First-principles data

a Si dangling bond (backed by two Si and one O) with As in place of the Si near the interface of HfO2 on Si(001), 0.6 Å into the Si from interface 2, the lower (001) face of Si against HfO2 by HISS (remark: one site in one model; not checked against measurements) => passivation reaction energy (negative if exothermic) exchanging atoms with grey As and Si (Fermi level at mid-gap of Si) -0.11 eV
P at the Cu(111)/TiN(111) coincidence interface with Ti-terminated TiN, solute replacing Cu, d = 1.1 Å from the interface plane, solute density 1/0.66 nm⁻², coincidence cell 4:3, twist 30°, ε(TiN) = -2.4%, -2.4% by r²SCAN (remark: not checked against measurements; an idealized interface, with no sites tried inside the TiN) => segregation energy ΔE_seg from a bulk Cu substitutional site (negative if bound) -0.92 eV
C (Fd-3m), Be on C's site next to S on C's site, charge -1, spin 1/2, about Cs symmetry, nucleus: C with 4 C at 1.51 to 1.56 Å, 2.96 Å from the atom with the most spin, mean of 2 alike by HSE => principal ¹³C hyperfine coupling constant of smallest magnitude 30.3 MHz, middle principal component of the carbon-13 HFC tensor (ordered by magnitude) 30.5 MHz, largest-magnitude principal component of the carbon-13 HFC tensor 32.7 MHz, core contribution to A_iso(¹³C) 0.45 MHz
adsorbate-free Si(001)-(2x1), band of the Si-N stretch of NH2 bonded to Si (one mode per cell) at the reacting site after the step NH3(g) → NH2* + H* (at the two atoms of one dimer (bare Si and bare Si)), lateral cell size 2.4 nm² by r²SCAN+rVV10 (remark: not checked against measurements; the product may have lower forms) => IR intensity per cell with the field normal to the surface 14 km/mol
a vacancy of B beside O on N's site in free-standing monolayer h-BN by r²SCAN+rVV10 (remark: not checked against measurements) => complex binding energy (neutral defects, energy cost of separating the pair) 6.14 eV
adsorbate-free rutile-type TiO2(110), etch step *Ti + *OH + HF(g) → *Ti-F + H2O(g) (HF turning OH into H2O; once the site has reacted with 1 HF), lateral cell area of 1.15 nm² by HSE06-D3(BJ)//r²SCAN+rVV10 (remark: not checked against measurements; sensitive to the slab's thickness) => reaction energy at infinite separation of both reactants and products 0.59 eV, most favorable ΔE_r among the sites examined, with reactants and products both at infinite separation -0.24 eV, reaction energy from the separated reactants to the adsorbed products, before desorption -1.06 eV
amorphous multicomponent oxide with In, Ga and Zn cations in a mole ratio of 10:1:1, O atom (neighbours In at 2.13 Å (which has 6 O), In at 2.16 Å (6 O), In at 2.28 Å (6 O), In at 2.30 Å (6 O)), no defects, quench #6, broadening = 1 eV, energy calibrated to expt. ZnO peak by r²SCAN with half a core hole (remark: not checked against measurements; a learned potential made the glass) => O K-edge XAS peak cross-section (1st of 3 peaks) 1.17 Mb, σ_abs at O K-edge peak 2 of 3 0.85 Mb, O K-edge absorption cross section at the 3rd of 3 peaks 0.99 Mb
a shorted capacitor of polar (Pca21) Hf0.5Zr0.5O2 (001) between Ti-ended TiN(111) electrodes, 8 cation planes thick, ordered alloy, rock-salt TiN strained to fit the film, abrupt single-domain model, polarization counted from cubic fluorite, with 1/6 O added for each outermost cation at its top interface, polarized away from the top interface by PBEsol on r²SCAN+rVV10 geometries (remark: not checked against measurements; the film became distorted at an interface) => electric field in the film perpendicular to the interfaces (positive in the polarisation direction) -2.3 MV/cm
gas-phase ligand-exchange TS for SnH3Cl + BH3 → SnH4 + BH2Cl, on the singlet potential energy surface by ωB97X-D3(BJ) => B-Cl distance (forming bond) 1.99 Å, Mayer bond order of the incipient B···Cl bond 0.74
monoclinic hafnium dioxide, copper-lanthanum pair (Cu_{i}–La_{Hf}), charge +1, spin 1/2, about C1 symmetry, nucleus: O with 1 Cu at 1.91 Å and 3 Hf at 2.13 to 2.20 Å, 1.91 Å from the atom with the most spin by r²SCAN on HSE06 geometries (remark: in a test radical the isotropic part was over 25% off the all-electron value) => isotropic hyperfine interaction with the oxygen-17 nucleus -37.5 MHz, ¹⁷O dipolar hyperfine coupling T (A∥ = a_iso + 2T) -19.4 MHz
OH-terminated α-cristobalite SiO2(101) bearing 4.9 single Si–OH groups per square nanometer, O atom (in C5H15N2O3Sn; bonded to C and O) of the adsorbed product of the step O-SnMe(NMe2)2* + O3 → O-Sn(NMe2)2(OOOMe)* (earlier: SnMe(NMe2)3 binds at O-H and loses NMe2 as HNMe2), adsorbate coverage of 0.61 per nm² by PBEsol ΔSCF on r²SCAN+rVV10 geometries (remark: not checked against measurements; the product may have lower forms) => O 1s core-level shift with respect to O bound to another O in gaseous O3 -2.06 eV
m-zirconium oxide, magnesium-carbon pair (Mg_{Zr}–C_{O}), charge 0, spin 1, on the O site with 3 Zr at a mean 2.09 Å, about C1 symmetry, nucleus: Mg with 6 O at 2.00 to 2.34 Å and 1 C at 2.40 Å, part of the defect, 2.4 Å from the atom with the most spin by HSE => spin density integrated over the atom's Voronoi cell 0.022 electrons, local s-channel spin population (PAW-sphere projection) -0.001 electrons, site-projected net spin of p character (PAW sphere) 0.002 electrons, d-projected spin magnetization within the atom's PAW sphere 0.002 electrons